the reaction CH3NC(CH3)NCH2* → CH3NC(CH3)NCH* + H* on Al-terminated NiAl(100) by RPBE//rev-vdW-DF2 (remark: not checked against measurements) -> reaction energy with each species adsorbed separately 0.52 eV
amorphous InGaZnO4, reaction Zn-O + HCl → Zn-Cl + H-O of one molecule with one Zn-O bond, at one 2.01 Å bond picked as typical, with the attacked Zn bonded to 4 O, and the leaving O to 2 Zn and 2 In at angles of 107°, 118° and 127° to the bond by rev-vdW-DF2 on r2SCAN+rVV10 geometries (remark: the same calculation in r2SCAN+rVV10 missed its lab check on reaction energies; a learned potential made the glass; other bonds change too; the search is unsure in glasses with a metal; the molecule falls apart with no barrier; includes a lasting rearrangement of the glass) -> ΔrE relative to the infinitely separated molecule and glass, negative if exoergic 0.48 eV